Computed values

Compound  Space group  System  Functional  Remark  Result
one H atom captured in an O vacancy in a-InHfZnO_x (In:Hf:Zn = 3:1:2)  -  charge +1, with H bonded to Zn at 1.73 Å, In at 2.13 Å, Zn at 2.25 Å, Hf at 2.37 Å, and 2.68 Å from the nearest O  r²SCAN  a learned potential made the glass; this method's wavenumbers just missed their lab check  highest hydrogen mode frequency, harmonic 1278 cm⁻¹; H Bader charge -0.54 e
a-GaZnO (Ga:Zn = 2:1)  -  Zn atom (bonded to 5 O; to 4 O without the defect; 2.69 Å from the defect) at an O vacancy holding one H (charge -1; as H on metal; the missing O was bonded to 3 Ga; nearest metals Ga at 1.5 Å, Ga at 2.0 Å, Zn at 2.7 Å, Ga at 2.8 Å and Zn at 3.4 Å)  r²SCAN  such values missed their lab check; a learned potential made the glass; metals trap two of the electrons  zinc-67 quadrupolar coupling C_Q -10.2 MHz; EFG tensor asymmetry 0.31
Ta(CH<sub>3</sub>)<sub>2</sub>(NH)Cl(ads) on nitrogen-terminated ε-TaN(10-11)  -  -  rev-vdW-DF2  some starts fell apart, so it may be short-lived  shortest interfacial Ta–N bond, adsorbate Ta to surface N 2.25 Å; minimum Ta-Ta bond length between adsorbate and surface 2.91 Å; shortest interfacial C–Ta bond, adsorbate C to surface Ta 2.37 Å; shortest interfacial H–Ta bond, adsorbate H to surface Ta 2.12 Å; shortest interfacial N–Ta bond, adsorbate N to surface Ta 2.10 Å; maximum Ta–C bond distance in the adsorbate 2.29 Å
As vacancy near the interface of Al<sub>2</sub>O<sub>3</sub> on As-terminated GaAs(001)  -  9.4 Å into the GaAs from interface 1, the upper As-terminated (001) face of GaAs against Al2O3, at a site bonded to 4 Ga  HSE  one site in one model; a metastable level; the defect moves or rebonds away from this site; not converged with the cell's size; this method missed its lab check  defect transition level above the valence band of GaAs for charge -2 → -3, without lattice relaxation after the transition 1.15 eV; lattice relaxation energy following the vertical -2 → -3 transition 0.45 eV; defect transition level above the valence band of GaAs for charge -3 → -2, without lattice relaxation after the transition 0.53 eV; lattice relaxation energy following the vertical -3 → -2 transition 0.16 eV; configuration-coordinate difference ΔQ between the -2 and -3 charge states 7.2 amu^½ Å
diamond cubic silicon  -  Ni<sub>i</sub>–In<sub>Si</sub> center, net magnetization 1 μB (q = 0), 0 μB (q = -1), metastable geometry for q = 0  HISS  the carrier changes its orbital on the way; one vibration describes it poorly; such barriers missed their lab check, and real ones can be far lower  electron capture barrier E<sub>b</sub> (classical, CCD, initial charge state q = 0) 0.01 eV; nonradiative electron capture barrier in the Marcus approximation, charge state 0 before capture 0.00 eV; Marcus hole-capture barrier, q = -1 0.09 eV
ferroelectric lithium niobate  R3c, no. 161  Li-site vanadium  HSE  this method missed its lab check on levels  PL band width W(300 K) for hole capture by the +2 state 0.73 eV
cuprite copper(I) oxide  -  H<sub>i</sub> center, net magnetization 0 μB (q = +1), 1 μB (q = 0), metastable geometry for q = +1  r²SCAN  such energies were too low in their lab check  E<sub>em</sub> for electron capture at q = +1 (vertical, if radiative) 0.64 eV; vertical valence-band-to-defect transition energy, initial charge +1 0.15 eV
reaction RuCp2* → Ru(Cp)* + (Cp)* on Al-terminated RuAl(100) precovered with 22.3 Ru per nm²  -  1.61 nm² surface supercell  harmonic transition-state theory on RPBE//rev-vdW-DF2  the program warned about an electronic state; the search may have missed a lower arrangement of the layer; may be too fast, as any rise to the separated fragments isn't counted  log10 of the fraction of gas-phase collisions with the surface that lead to reaction at 300 °C 0.0
the aqueous cleavage of the Ti-N bond of Ti(OH)3-NH2 (a cluster model of the oxidised surface of a nitride of Ti) by H2O2 (keeping its O-O bond)  -  3 further explicit waters, etchant at 1 mol/L, a path on which the metal first binds the new group  ωB97M-V/C-PCM//B3LYP-D4  this method missed its lab check; the change with temperature is unreliable; the metal has fewer neighbors than in many solids, so may react far more easily than its film; the metal may hold too few waters; ωB97M-V's barriers on metals are below measured ones  log10(k<sub>Eyring</sub>/s⁻¹) per bond at 80 °C with 1 mol/L etchant 7.6
monoclinic hafnia  P2<sub>1</sub>/c, no. 14  Y<sub>Hf</sub>–W<sub>Hf</sub> center, charge -1, spin 1, about C1 symmetry, nucleus: Y with 7 O at 2.17 to 2.36 Å, part of the defect, 3.31 Å from the atom with the most spin  DD-PBE0 on HSE06 geometries  hardly checked against measurements for such a metal; the isotropic part lacks core polarization  A<sub>iso</sub>(⁸⁹Y) -1.39 MHz; Y-89 axial HFCC b (A∥ = a<sub>iso</sub> + 2b) -0.15 MHz
Ta<sub>5</sub>N<sub>6</sub>  P6<sub>3</sub>/mcm, no. 193  Y<sub>Ta</sub> center, most stable of the symmetry-inequivalent sites  optB86b-vdW on r2SCAN geometries  not checked against measurements  heat of solution of yttrium (references: bulk Y and bulk Ta) -1.26 eV
amorphous In-Ga-Zn oxide (In:Ga:Zn = 2:1:2)  -  Zn atom (bonded to 4 O; 3.74 Å from the defect) at an O vacancy with one H 2.2 Å away (charge -1; as H on metal; the missing O was bonded to 3 In and 1 Ga; the metals nearest to the vacant site are Ga at 1.6 Å, In at 2.2 Å, In at 2.5 Å, In at 2.5 Å and Ga at 3.4 Å)  LAK on r2SCAN geometries  such values missed their lab check; a learned potential made the glass; it may ionize in a larger cell; metals trap two of the electrons, and in HSE06 such forms are almost never as stable as charge +1  zinc-67 quadrupolar coupling C_Q 16.6 MHz
an extra Y atom in amorphous SiOₓ with x = 1.5  -  Fermi level at mid-gap  PBEsol on r2SCAN geometries  not checked against measurements; the glass is a bond-switching model  minimum-energy charge state q 1 e
a-GaZnO (Ga:Zn = 1:2)  -  Zn atom (neighbours O at 1.90, 1.95 and 2.06 Å; H at 1.66 Å; nearest metal Zn at 2.92 Å; 1.66 Å from the defect) at interstitial H (charge -1; as H on metal; nearest metals Zn at 1.7 Å, Ga at 1.7 Å, Zn at 2.7 Å, Zn at 3.0 Å and Zn at 3.1 Å)  r²SCAN  not checked against measurements; a learned potential made the glass; usually not the lowest form at this charge; without the cell's charged background, about 0.2 eV higher per unit of positive charge; with the core hole its sign may differ  initial-state zinc 1s core-electron binding energy minus its mean value in the film without defects 0.12 eV; initial-state ΔBE(Zn 1s) vs. the same atom without the defect 0.14 eV
migration of In atoms through the bulk rhodium lattice  -  -  GGA-PBEsol  the same calculation in r2SCAN missed its lab check  Q (formation + migration) 3.76 eV
amorphous InGaZnO_x (In/Ga/Zn molar ratio 5/1/3)  -  In atom (bonded to 5 O; 2.94 Å from the defect) at interstitial H (charge +1; as a hydroxyl; nearest metals In at 2.5 Å, Ga at 2.5 Å, Zn at 2.9 Å, In at 2.9 Å and In at 3.1 Å)  HSE06 on r2SCAN geometries  such values missed their lab check, which had only other elements; a learned potential made the glass; includes a lasting rearrangement of the glass  ¹¹⁵In quadrupolar coupling constant C_Q -316 MHz
amorphous InGaZnO_x (In/Ga/Zn molar ratio 1/1/2)  -  O atom (bonded to 2 In and 1 Ga; 3.00 Å from the defect) at an O vacancy (charge 0; the missing O was bonded to 2 In and 2 Zn; nearest metals Zn at 1.6 Å, In at 1.9 Å, In at 2.4 Å, Zn at 2.6 Å and Ga at 3.3 Å)  r²SCAN  not checked against measurements; a learned potential made the glass; with the core hole its sign may differ  initial-state oxygen 1s core-electron binding energy minus its mean value in the film without defects -0.37 eV; initial-state ΔBE(O 1s) vs. the same atom without the defect -0.16 eV
nitrided SiO<sub>2</sub> layer on (001)-oriented Si  -  O atom (bonded to 2 Si at 1.62 to 1.64 Å with an angle of 129°; 2.8 Å from the defect's centre; 4.9 Å into the amorphous SiO2 from the interface) at a Si dangling bond (backed by three O) with added OH (charge 0; 5.4 Å into the amorphous SiO2 from the interface) in a stack  HSE  one small model of the interface  ground-state intrinsic atomic orbital charge q<sub>IAO</sub> of O -0.92 e
4H-silicon carbide  -  V<sub>Si</sub>–Mg<sub>Si</sub> center, both on k sites of Si, spin moment 0 μB in charge state 0 and 1 μB in charge state -1, metastable in charge state 0  DD-r2SCAN  the same atoms are lower as another defect; may be a broken-symmetry spin state; such values missed their lab check  emission linewidth at 0 K for electron capture by the 0 charge state 0.41 eV; PL band width W(0 K) for hole capture by the -1 state 0.33 eV
aqueous [Ce(C<sub>6</sub>H<sub>15</sub>NO<sub>3</sub>)(H<sub>2</sub>O)<sub>5</sub>]³⁺ ion  -  capped square antiprismatic, doublet, ligand bound by 3 alcohol OH and 1 amine N, protonated at coordinated alcohol O ×3; ligand, in any protonation state: triethanolamine  ωB97M-V/SMD//B3LYP-D4 with 12 explicit outer waters  -  sum of IAO charges on the outer-shell water molecules 0.61 e
MgAl2O4 spinel  Fd-3m  Re on Al's site  HSE  a charge may not be stable  lowest stable defect charge state -2 e
Ni2Al3  P-3m1  Hf on Ni's site  PBEsol on r2SCAN geometries  not checked against measurements; may not be converged with the cell's size  heat of solution of hafnium (references: bulk Hf and bulk Ni) 3.95 eV
c-boron nitride  -  B<sub>i</sub> center, net magnetization 0 μB (q = +1), 1 μB (q = 0), metastable geometry for q = 0  HISS  such values missed their lab check  Franck–Condon relaxation energy in charge state +1 after a vertical transition from charge state 0 0.90 eV; electron–phonon coupling strength (Huang–Rhys factor) in charge state +1, from the geometry of charge state 0 9.0; energy of the effective phonon mode at charge +1, 1D configuration coordinate for the +1/0 transition 93 meV; Franck–Condon relaxation energy in charge state 0 after a vertical transition from charge state +1 0.59 eV; electron–phonon coupling strength (Huang–Rhys factor) in charge state 0, from the geometry of charge state +1 6.2; energy of the effective phonon mode at charge 0, 1D configuration coordinate for the +1/0 transition 83 meV
F-terminated amorphous SiO<sub>2</sub> (4.1 F nm⁻²)  -  O atom (bonded to H and P; donating an H bond to O) of intact adsorbed BuPO3H2, θ = 0.69 nm⁻²  r2SCAN ΔSCF on r2SCAN+rVV10 geometries  its lab check passed, but had no case like this; one small patch, and a learned potential made the glass; the surface is metastable, as it has a lower form  binding energy E<sub>b</sub> of the oxygen 1s level with respect to the vacuum level of the surface without adsorbates (calibrated to one measured line) 539.81 eV; O 1s BE shift from the substrate signal 1.01 eV; initial-state component of the O 1s binding energy shift with respect to the substrate line 0.95 eV; ΔBE_final(O 1s) vs. substrate peak 0.06 eV
Cl-covered GaN(0001) having three Cl atoms for each four uppermost Ga  -  reaction Ga* + Cl* + H2O(g) → Ga(OH)* + HCl(g) at a top Ga atom (originally bonded to 3 N and 2 Cl), surface unit cell of 1.05 nm²  HSE06-D3(BJ)//r2SCAN+rVV10  not checked against measurements; the polar slab has an unscreened field  energy of reaction for ligand uptake 0.28 eV
otherwise clean InN(11-20)  -  reaction NH3(g) + Cl* → NH2* + HCl(g) (exchange with a surface group; the molecule's H atom bonds to the surface group's Cl atom, and the rest of the molecule stays on the surface) at a surface In atom, a neighbouring N bears H, 1.40 nm² cell  HSE06-D3(BJ)//r2SCAN+rVV10  not checked against measurements; the reference surface relaxed to a lower form; the surface rearranged as it relaxed  pre-reaction adsorption energy, negative when bound -1.76 eV; E<sub>rxn</sub> (separated products vs. separated reactants) 1.41 eV
substitutional gold on an hafnium site in a-Hf<sub>41</sub>Si<sub>11</sub>N<sub>48</sub>  -  site average  r²SCAN  a learned potential made the glass  net Bader charge of Au -0.39 e; atoms-in-molecules (AIM) volume of Au 22.9 Å3; magnetic moment on Au 0 Bohr magnetons; minimum interatomic distance to Au 2.23 Å
nickel disilicide  -  open step edge parallel to [11-2] between (111) terraces, fluorite-type, stepped (375) surface, no reconstruction, full Si-Ni-Si terrace termination, terrace width = 9.5 Å, step height = 1 layer, minimum-energy edge (PBEsol, mid-range μ), CN_min = 5 (Si), Si excess = 1 per period vs bulk + terraces, values for Ni with CN = 6 (r<sub>cut</sub> = 2.80 Å)  GGA-PBEsol  -  atomic shift from the bulk-truncated position perpendicular to the vicinal plane (positive toward the vacuum) -0.16 Å; mean signed deviation of bond lengths from their bulk values -1.4 %; centroid of the occupied d-projected DOS with respect to E<sub>F</sub> -2.89 eV
2H-aluminum nitride  -  Mg<sub>Al</sub>–Be<sub>Al</sub> center, ground-state structure at each charge state q  r²SCAN  the pair may not be bound; not checked against measurements  lowest principal value of the force dipole tensor at defect charge q = -2, Fermi level at the top of the valence band (positive when it dilates the crystal) -11.2 eV; middle of the three eigenvalues of the elastic dipole P, charge state q = -2, Fermi level pinned at the VBM, P > 0 for expansion 9.5 eV; largest principal value of the elastic dipole tensor in charge state -2 with the Fermi level at the VBM (positive for lattice expansion) 10.0 eV
interstitial H near the interface of amorphous Al2O3 on β-Ga2O3(-201)  -  0.2 Å into the β-Ga2O3 from interface 1, bonded to 1 O at charge +1, bonded to 3 Al at charge -1  HISS  one site in one model; the same calculation in HSE06 missed its lab check  effective correlation energy U_eff at charge state 0 -3.40 eV
bare CoSi2(111), ending in a Si-Co-Si trilayer  -  ordered monolayer of the carboxylic acid C5H10O2 (R-COOH → RCOO* + ½ H2, R = butyl), 5.47 molecules per nm², 2 per cell  rev-vdW-DF2  this kind of calculation missed its lab check; includes a rearrangement of the surface  film thickness from the topmost atom of the uncoated substrate to the topmost atom of the monolayer, ignoring hydrogen 6.6 Å
aluminum vacancy near the interface of (0001)-oriented Al<sub>0.25</sub>Ga<sub>0.75</sub>N with Al<sub>2</sub>O<sub>3</sub>  -  6.0 Å into the Al<sub>0.25</sub>Ga<sub>0.75</sub>N from interface 1 (Ga-face (0001) Al<sub>0.25</sub>Ga<sub>0.75</sub>N against Al<sub>2</sub>O<sub>3</sub>), site bonded to 4 N  HSE  one site in one model; this method missed its lab check  thermodynamic transition level ε(-1/-2) relative to the valence band maximum of amorphous Al<sub>2</sub>O<sub>3</sub> 2.24 eV; E<sub>C</sub> − E<sub>t</sub> (-1/-2, a-Al<sub>2</sub>O<sub>3</sub>) 3.19 eV; (-2/-3) charge transition level above the VBM of Al<sub>0.25</sub>Ga<sub>0.75</sub>N 2.47 eV; depth of the (-2/-3) level below the Al<sub>0.25</sub>Ga<sub>0.75</sub>N conduction band minimum 1.25 eV; thermodynamic transition level ε(-2/-3) relative to the valence band maximum of amorphous Al<sub>2</sub>O<sub>3</sub> 2.67 eV; E<sub>C</sub> − E<sub>t</sub> (-2/-3, a-Al<sub>2</sub>O<sub>3</sub>) 2.77 eV